## amorphous SiO2 with 4.1 OH groups per square nanometer, reaction O-SiHCl2* + H2O → O-SiHCl(OH)* + HCl (co-reactant's ligand exchange; following O-H* + SiHCl3 → O-SiHCl2* + HCl; the grafted Si is bonded to one O of the surface), 1.45 nm² simulation cell
transition-state theory on rev-vdW-DF2//r²SCAN+rVV10 results
remark: r2SCAN+rVV10 missed its lab check on barriers; one patch of a glass that a learned potential made
log₁₀ of the rate of crossing the barrier from the gas, per free site, in s⁻¹, at p = 1 Torr and T = 100 °C: -0.8
log₁₀ of the rate of crossing the barrier from the gas, per free site, in s⁻¹, at p = 1 Torr and T = 200 °C: -0.4
log₁₀ of the rate of crossing the barrier from the gas, per free site, in s⁻¹, at p = 1 Torr and T = 300 °C: -0.1
log₁₀ of the rate of crossing the barrier from the gas, per free site, in s⁻¹, at p = 1 Torr and T = 400 °C: 0.1
log k (base 10, s⁻¹) referenced to the adsorbed state, T = 100 °C: 3.2
log k (base 10, s⁻¹) referenced to the adsorbed state, T = 200 °C: 4.9

## H/Si(110), reaction Si2H6(g) + H* → Si2H5* + H2(g) (exchange with a surface group; the molecule's Si atom gives one of its own H atoms to the leaving group, and takes the surface's) at a surface Si atom, 1.25 nm² simulation cell
transition-state theory on r²SCAN+rVV10 results
remark: not checked against measurements
log₁₀ of the rate of crossing the barrier from the gas, per free site, in s⁻¹, at p = 1 Torr and T = 400 °C: -10.4
log₁₀ of the rate of crossing the barrier from the gas, per free site, in s⁻¹, at p = 1 Torr and T = 600 °C: -7.0
log₁₀ of the rate of crossing the barrier from the gas, per free site, in s⁻¹, at p = 1 Torr and T = 800 °C: -4.9
log₁₀ of the rate of crossing the barrier from the gas, per free site, in s⁻¹, at p = 1 Torr and T = 1000 °C: -3.4
log k (base 10, s⁻¹) referenced to the adsorbed state, T = 400 °C: -2.0

## H-terminated Si(001)-(2×1), reaction SiHCl(g) + H* → SiH2Cl* (insertion in a surface bond) at a surface Ge atom next to Si, 2.36 nm² simulation cell
transition-state theory on HSE06-D3(BJ)//r²SCAN+rVV10 results
remark: not checked against measurements; a lower path may exist
log₁₀ of the rate of crossing the barrier from the gas, per free site, in s⁻¹, at p = 1 Torr and T = 1000 °C: 4.5
log k (base 10, s⁻¹) referenced to the adsorbed state, T = 400 °C: 10.4
log k (base 10, s⁻¹) referenced to the adsorbed state, T = 600 °C: 11.0
log k (base 10, s⁻¹) referenced to the adsorbed state, T = 800 °C: 11.3
log k (base 10, s⁻¹) referenced to the adsorbed state, T = 1000 °C: 11.6